Simulation summary

- In-Ga-Zn oxide (amorphous, 2:1:3 metal atomic ratio), O atom (bonded to 1 In and 2 Zn; to 1 In and 3 Zn without the defect; 3.28 Å from the defect) at interstitial H (charge -1; as H on metal; nearest metals Zn at 1.7 Å, In at 1.9 Å, Zn at 2.9 Å, Zn at 3.4 Å and Ga at 3.5 Å): DFT-r2SCAN (remark: not checked against measurements; a learned potential made the glass; usually not the lowest form at this charge; includes a lasting rearrangement of the glass; without the cell's charged background, about 0.2 eV higher per unit of positive charge; with the core hole its sign may differ) initial-state O 1s core-level binding energy shift relative to the O average in the defect-free film -0.93 eV, initial-state ΔBE(O 1s) vs. the same atom without the defect -0.25 eV
- a-InGaO (In:Ga = 3:1), O atom (bonded to 3 In; 3.38 Å from the defect) at an O vacancy (charge +2; the missing O was bonded to 3 In; nearest metals In at 2.4 Å, In at 2.6 Å, In at 2.8 Å, In at 2.8 Å and Ga at 2.9 Å): DFT-r2SCAN (remark: not checked against measurements; a learned potential made the glass; without the cell's charged background, about 0.2 eV higher per unit of positive charge; with the core hole its sign may differ) initial-state O 1s core-level binding energy shift relative to the O average in the defect-free film -0.20 eV, initial-state ΔBE(O 1s) vs. the same atom without the defect 0.13 eV
- a-GaZnO (Ga:Zn = 1:2), O atom (of a hydroxyl; neighbours Ga at 1.92 Å (which has 4 O), Zn at 2.12 Å (4 O), Zn at 2.34 Å (5 O); H at 0.974 Å; 0.97 Å from the defect) at interstitial H (charge -1; as a hydroxyl; nearest metals Zn at 2.5 Å, Ga at 2.5 Å, Zn at 2.6 Å, Zn at 2.7 Å and Zn at 3.0 Å): DFT-r2SCAN (remark: not checked against measurements; a learned potential made the glass; metals trap two of the electrons, and in HSE06 such forms are almost never as stable as charge +1; includes a lasting rearrangement of the glass; without the cell's charged background, about 0.2 eV higher per unit of positive charge; with the core hole its sign may differ) initial-state O 1s core-level binding energy shift relative to the O average in the defect-free film 0.98 eV, initial-state ΔBE(O 1s) vs. the same atom without the defect 1.29 eV
- amorphous In-Ga-Zn oxide (In:Ga:Zn = 1:3:6), O atom (bonded to 3 In and 1 Zn; 3.81 Å from the defect) at an O vacancy (charge +2; the missing O was bonded to 1 Ga and 3 Zn; nearest metals Zn at 2.0 Å, Zn at 2.1 Å, Zn at 2.1 Å, Ga at 2.5 Å and Zn at 3.2 Å): DFT-r2SCAN (remark: not checked against measurements; a learned potential made the glass; without the cell's charged background, about 0.2 eV higher per unit of positive charge; with the core hole its sign may differ) initial-state O 1s core-level binding energy shift relative to the O average in the defect-free film -0.01 eV, initial-state ΔBE(O 1s) vs. the same atom without the defect 0.15 eV
- In-Ga-Zn oxide (amorphous, 1:4:1 metal atomic ratio), O atom (bonded to 2 In, 1 Ga and 1 Zn; to 1 In, 1 Ga and 1 Zn without the defect; 3.78 Å from the defect) at an O vacancy holding one H (charge -1; as H on metal; the missing O was bonded to 1 In and 2 Ga; nearest metals In at 1.7 Å, Ga at 1.9 Å, Ga at 1.9 Å, Ga at 3.2 Å and Ga at 3.6 Å): DFT-r2SCAN (remark: not checked against measurements; a learned potential made the glass; metals trap two of the electrons, and in HSE06 such forms are almost never as stable as charge +1; without the cell's charged background, about 0.2 eV higher per unit of positive charge; with the core hole its sign may differ) initial-state O 1s core-level binding energy shift relative to the O average in the defect-free film -0.24 eV, initial-state ΔBE(O 1s) vs. the same atom without the defect 0.21 eV
- In-Ga-Zn oxide (amorphous, 1:2:1 metal atomic ratio), O atom (bonded to 2 In and 1 Ga; 3.83 Å from the defect) at interstitial H (charge +1; as a hydroxyl; nearest metals Ga at 2.3 Å, Ga at 2.4 Å, In at 2.8 Å, Ga at 2.9 Å and In at 3.0 Å): DFT-r2SCAN (remark: not checked against measurements; a learned potential made the glass; includes a lasting rearrangement of the glass; without the cell's charged background, about 0.2 eV higher per unit of positive charge; with the core hole its sign may differ) initial-state O 1s core-level binding energy shift relative to the O average in the defect-free film 0.28 eV, initial-state ΔBE(O 1s) vs. the same atom without the defect 0.45 eV
- In-Ga-Zn oxide (amorphous, 2:3:1 metal atomic ratio), O atom (bonded to 2 In and 1 Ga; to 2 In and 2 Ga without the defect; 1.95 Å from the defect) at an O vacancy (charge +2; the missing O was bonded to 1 In and 2 Ga; nearest metals In at 2.0 Å, Ga at 2.3 Å, Ga at 2.5 Å, Ga at 3.5 Å and Ga at 3.7 Å): DFT-r2SCAN (remark: not checked against measurements; a learned potential made the glass; includes a lasting rearrangement of the glass; without the cell's charged background, about 0.2 eV higher per unit of positive charge; with the core hole its sign may differ) initial-state O 1s core-level binding energy shift relative to the O average in the defect-free film -0.24 eV, initial-state ΔBE(O 1s) vs. the same atom without the defect -0.10 eV
- amorphous In-Ga-Zn oxide (In:Ga:Zn = 4:1:1), O atom (bonded to 3 In; 3.67 Å from the defect) at interstitial H (charge -1; as H on metal; nearest metals Ga at 1.6 Å, In at 2.0 Å, In at 3.1 Å, In at 3.3 Å and In at 3.4 Å): DFT-r2SCAN (remark: not checked against measurements; a learned potential made the glass; usually not the lowest form at this charge; includes a lasting rearrangement of the glass; without the cell's charged background, about 0.2 eV higher per unit of positive charge; with the core hole its sign may differ) initial-state O 1s core-level binding energy shift relative to the O average in the defect-free film -0.51 eV, initial-state ΔBE(O 1s) vs. the same atom without the defect 0.03 eV
- a-GaZnO (Ga:Zn = 1:1), O atom (bonded to 1 Ga and 3 Zn; 3.96 Å from the defect) at an O vacancy holding one H (charge -1; as H on metal; the missing O was bonded to 2 Ga and 1 Zn; nearest metals Ga at 1.8 Å, Ga at 1.8 Å, Zn at 2.4 Å, Zn at 3.0 Å and Zn at 3.3 Å): DFT-r2SCAN (remark: not checked against measurements; a learned potential made the glass; metals trap two of the electrons; without the cell's charged background, about 0.2 eV higher per unit of positive charge; with the core hole its sign may differ) initial-state O 1s core-level binding energy shift relative to the O average in the defect-free film 0.28 eV, initial-state ΔBE(O 1s) vs. the same atom without the defect -0.11 eV
- a-GaZnO (Ga:Zn = 2:1), O atom (bonded to 3 Ga; 3.24 Å from the defect) at an O vacancy (charge +2; the missing O was bonded to 2 Ga and 1 Zn; nearest metals Zn at 1.9 Å, Ga at 2.5 Å, Ga at 2.8 Å, Ga at 2.8 Å and Ga at 3.2 Å): DFT-r2SCAN (remark: not checked against measurements; a learned potential made the glass; without the cell's charged background, about 0.2 eV higher per unit of positive charge; with the core hole its sign may differ) initial-state O 1s core-level binding energy shift relative to the O average in the defect-free film 0.60 eV, initial-state ΔBE(O 1s) vs. the same atom without the defect -0.03 eV
- a-InZnO (In:Zn = 1:2), O atom (bonded to 1 In and 3 Zn; 3.65 Å from the defect) at an O vacancy (charge +2; the missing O was bonded to 2 In and 2 Zn; nearest metals Zn at 2.3 Å, Zn at 2.3 Å, In at 2.7 Å, In at 3.0 Å and Zn at 3.0 Å): DFT-r2SCAN (remark: not checked against measurements; a learned potential made the glass; without the cell's charged background, about 0.2 eV higher per unit of positive charge; with the core hole its sign may differ) initial-state O 1s core-level binding energy shift relative to the O average in the defect-free film -0.07 eV, initial-state ΔBE(O 1s) vs. the same atom without the defect 0.15 eV
- In-Ga-Zn oxide (amorphous, 10:1:1 metal atomic ratio), O atom (bonded to 4 In; 3.33 Å from the defect) at an O vacancy holding two H (charge +2; as one H on metal and a hydroxyl; the missing O was bonded to 3 In and 1 Ga; nearest metals Ga at 1.8 Å, In at 2.2 Å, In at 2.5 Å, In at 2.8 Å and In at 3.6 Å): DFT-r2SCAN (remark: not checked against measurements; a learned potential made the glass; includes a lasting rearrangement of the glass; without the cell's charged background, about 0.2 eV higher per unit of positive charge; with the core hole its sign may differ) initial-state O 1s core-level binding energy shift relative to the O average in the defect-free film -0.05 eV, initial-state ΔBE(O 1s) vs. the same atom without the defect 0.20 eV
- a-GaZnO (Ga:Zn = 5:1), O atom (bonded to 2 Ga and 1 Zn; 3.09 Å from the defect) at an O vacancy holding one H (charge +1; as H on metal; the missing O was bonded to 3 Ga; nearest metals Ga at 1.7 Å, Ga at 1.8 Å, Ga at 2.6 Å, Ga at 3.3 Å and Ga at 3.4 Å): DFT-r2SCAN (remark: not checked against measurements; a learned potential made the glass; includes a lasting rearrangement of the glass; without the cell's charged background, about 0.2 eV higher per unit of positive charge; with the core hole its sign may differ) initial-state O 1s core-level binding energy shift relative to the O average in the defect-free film 0.49 eV, initial-state ΔBE(O 1s) vs. the same atom without the defect -0.09 eV
- In-Ga-Zn oxide (amorphous, 3:1:1 metal atomic ratio), O atom (bonded to 1 In, 1 Ga and 2 Zn; to 1 In, 1 Ga and 1 Zn without the defect; 3.18 Å from the defect) at interstitial H (charge +1; as a hydroxyl; nearest metals Ga at 2.4 Å, In at 2.6 Å, In at 2.7 Å, Zn at 2.8 Å and In at 3.0 Å): DFT-r2SCAN (remark: not checked against measurements; a learned potential made the glass; without the cell's charged background, about 0.2 eV higher per unit of positive charge; with the core hole its sign may differ) initial-state O 1s core-level binding energy shift relative to the O average in the defect-free film -0.69 eV, initial-state ΔBE(O 1s) vs. the same atom without the defect -0.13 eV
- a-InGaO (In:Ga = 1:5), O atom (bonded to 1 In and 2 Ga; 3.25 Å from the defect) at interstitial H (charge +1; as a hydroxyl; nearest metals Ga at 2.4 Å, Ga at 2.6 Å, Ga at 2.7 Å, In at 2.8 Å and In at 2.9 Å): DFT-r2SCAN (remark: not checked against measurements; a learned potential made the glass; without the cell's charged background, about 0.2 eV higher per unit of positive charge; with the core hole its sign may differ) initial-state O 1s core-level binding energy shift relative to the O average in the defect-free film -0.09 eV, initial-state ΔBE(O 1s) vs. the same atom without the defect -0.04 eV
- amorphous Ga2O3, O atom (bonded to 3 Ga; 3.21 Å from the defect) at an O vacancy (charge +2; the missing O was bonded to 3 Ga; nearest metals Ga at 1.4 Å, Ga at 2.0 Å, Ga at 2.3 Å, Ga at 2.7 Å and Ga at 3.3 Å): DFT-r2SCAN (remark: not checked against measurements; a learned potential made the glass; without the cell's charged background, about 0.2 eV higher per unit of positive charge; with the core hole its sign may differ) initial-state O 1s core-level binding energy shift relative to the O average in the defect-free film 0.31 eV, initial-state ΔBE(O 1s) vs. the same atom without the defect -0.28 eV
- In₂O₃ with an amorphous structure, O atom (bonded to 4 In; 3.58 Å from the defect) at an O vacancy (charge 0; the missing O was bonded to 4 In; nearest metals In at 1.8 Å, In at 1.9 Å, In at 2.2 Å, In at 2.9 Å and In at 3.5 Å): DFT-r2SCAN (remark: not checked against measurements; a learned potential made the glass; it may ionize in a larger cell; with the core hole its sign may differ) initial-state O 1s core-level binding energy shift relative to the O average in the defect-free film -0.10 eV, initial-state ΔBE(O 1s) vs. the same atom without the defect 0.04 eV
- In-Ga-Zn oxide (amorphous, 5:1:6 metal atomic ratio), O atom (bonded to 4 In; 2.47 Å from the defect) at interstitial H (charge +1; as a hydroxyl; nearest metals In at 2.4 Å, Zn at 2.5 Å, In at 2.6 Å, In at 2.7 Å and In at 3.0 Å): DFT-r2SCAN (remark: not checked against measurements; a learned potential made the glass; without the cell's charged background, about 0.2 eV higher per unit of positive charge; with the core hole its sign may differ) initial-state O 1s core-level binding energy shift relative to the O average in the defect-free film 0.28 eV, initial-state ΔBE(O 1s) vs. the same atom without the defect 0.07 eV
- In-Ga-Zn oxide (amorphous, 3:2:1 metal atomic ratio), O atom (bonded to 1 In, 1 Ga and 1 Zn; 3.25 Å from the defect) at an O vacancy (charge 0; the missing O was bonded to 3 In and 1 Zn; nearest metals In at 1.9 Å, Zn at 1.9 Å, In at 2.1 Å, In at 3.2 Å and Zn at 3.5 Å): DFT-r2SCAN (remark: not checked against measurements; a learned potential made the glass; it may ionize in a larger cell; with the core hole its sign may differ) initial-state O 1s core-level binding energy shift relative to the O average in the defect-free film -0.47 eV, initial-state ΔBE(O 1s) vs. the same atom without the defect -0.04 eV
- a-InZnO (In:Zn = 1:3), O atom (neighbours Zn at 1.90 Å (which has 4 O), Zn at 1.95 Å (4 O), Zn at 2.01 Å (4 O), In at 2.16 Å (5 O)), non-defective cell, melt-quench realization 7: DFT-r2SCAN (remark: not checked against measurements; a learned potential made the glass) initial-state O 1s core-level binding energy shift relative to the O average in the defect-free film 0.12 eV
- amorphous InGaZnO4 (cooled at 270 K/ps), O atom (bonded to 1 In, 1 Ga and 2 Zn; 2.81 Å from the defect) at an O vacancy with one H 2.3 Å away (charge -1; as H on metal; the missing O was bonded to 2 In and 2 Zn; the metals nearest to the vacant site are Zn at 1.6 Å, In at 1.8 Å, Zn at 1.9 Å, In at 2.3 Å and Ga at 3.4 Å): DFT-r2SCAN (remark: not checked against measurements; a learned potential made the glass; it may ionize in a larger cell; metals trap two of the electrons, and in HSE06 such forms are almost never as stable as charge +1; without the cell's charged background, about 0.2 eV higher per unit of positive charge; with the core hole its sign may differ) initial-state O 1s core-level binding energy shift relative to the O average in the defect-free film -0.05 eV, initial-state ΔBE(O 1s) vs. the same atom without the defect -0.10 eV
- a-InGaO (In:Ga = 1:1), O atom (bonded to 1 In and 2 Ga; 2.63 Å from the defect) at interstitial H (charge -1; as H on metal; nearest metals In at 1.7 Å, Ga at 2.7 Å, In at 2.8 Å, Ga at 2.8 Å and Ga at 3.4 Å): DFT-r2SCAN (remark: not checked against measurements; a learned potential made the glass; usually not the lowest form at this charge; without the cell's charged background, about 0.2 eV higher per unit of positive charge; with the core hole its sign may differ) initial-state O 1s core-level binding energy shift relative to the O average in the defect-free film -0.04 eV, initial-state ΔBE(O 1s) vs. the same atom without the defect -0.05 eV
- a-InZnO (In:Zn = 2:1), O atom (bonded to 3 In; 2.97 Å from the defect) at an O vacancy holding one H (charge -1; as H on metal; the missing O was bonded to 2 In and 2 Zn; nearest metals Zn at 2.1 Å, Zn at 2.2 Å, In at 2.5 Å, In at 2.5 Å and In at 3.2 Å): DFT-r2SCAN (remark: not checked against measurements; a learned potential made the glass; the structure isn't a minimum in HSE06; it may ionize in a larger cell; metals trap two of the electrons, and in HSE06 such forms are almost never as stable as charge +1; includes a lasting rearrangement of the glass; without the cell's charged background, about 0.2 eV higher per unit of positive charge; with the core hole its sign may differ) initial-state O 1s core-level binding energy shift relative to the O average in the defect-free film 0.03 eV, initial-state ΔBE(O 1s) vs. the same atom without the defect 0.07 eV
- a-InGaO (In:Ga = 2:1), O atom (bonded to 2 In and 1 Ga; 3.08 Å from the defect) at an O vacancy (charge 0; the missing O was bonded to 2 In and 1 Ga; nearest metals Ga at 1.5 Å, In at 1.9 Å, In at 2.4 Å, In at 3.2 Å and Ga at 3.3 Å): DFT-r2SCAN (remark: not checked against measurements; a learned potential made the glass; with the core hole its sign may differ) initial-state O 1s core-level binding energy shift relative to the O average in the defect-free film -0.48 eV, initial-state ΔBE(O 1s) vs. the same atom without the defect 0.03 eV
- amorphous In-Zn oxide (In:Zn = 1:5), O atom (bonded to 2 In and 2 Zn; 3.39 Å from the defect) at an O vacancy (charge +2; the missing O was bonded to 2 In and 2 Zn; nearest metals In at 2.4 Å, In at 2.5 Å, Zn at 2.6 Å, Zn at 2.6 Å and Zn at 3.4 Å): DFT-r2SCAN (remark: not checked against measurements; a learned potential made the glass; without the cell's charged background, about 0.2 eV higher per unit of positive charge; with the core hole its sign may differ) initial-state O 1s core-level binding energy shift relative to the O average in the defect-free film 0.24 eV, initial-state ΔBE(O 1s) vs. the same atom without the defect 0.08 eV
- In-Ga-Zn oxide (amorphous, 5:1:3 metal atomic ratio), O atom (bonded to 1 In, 1 Ga and 1 Zn; to 2 In, 1 Ga and 1 Zn without the defect; 2.79 Å from the defect) at interstitial H (charge +1; as a hydroxyl; nearest metals Ga at 2.3 Å, In at 2.5 Å, Ga at 2.8 Å, In at 2.9 Å and Zn at 3.0 Å): DFT-r2SCAN (remark: not checked against measurements; a learned potential made the glass; includes a lasting rearrangement of the glass; without the cell's charged background, about 0.2 eV higher per unit of positive charge; with the core hole its sign may differ) initial-state O 1s core-level binding energy shift relative to the O average in the defect-free film -0.34 eV, initial-state ΔBE(O 1s) vs. the same atom without the defect -0.85 eV
- a-InZnO (In:Zn = 1:1), O atom (bonded to 3 In and 2 Zn; 3.32 Å from the defect) at an O vacancy holding one H (charge -1; as H on metal; the missing O was bonded to 3 In; nearest metals In at 2.1 Å, In at 2.2 Å, In at 2.3 Å, Zn at 3.1 Å and Zn at 3.2 Å): DFT-r2SCAN (remark: not checked against measurements; a learned potential made the glass; it may ionize in a larger cell; metals trap two of the electrons, and in HSE06 such forms are almost never as stable as charge +1; without the cell's charged background, about 0.2 eV higher per unit of positive charge; with the core hole its sign may differ) initial-state O 1s core-level binding energy shift relative to the O average in the defect-free film -0.05 eV, initial-state ΔBE(O 1s) vs. the same atom without the defect 0.10 eV